DFT results

rhombohedral AlNb2Ru4Ti (R3m) (R3m site ordering, fraction of unlike pairs = 25%) was studied in DFT-HSE06 (remark: doubtful: it includes the strain energy of another functional's geometry), where its formation energy per atom equals -0.79 eV atom⁻¹.
Within DFT (LDA), V3Re4Si (Pmmm) (remark: doubtful: it includes the strain energy of another functional's geometry) is found to have a formation energy per atom of -0.32 eV atom⁻¹.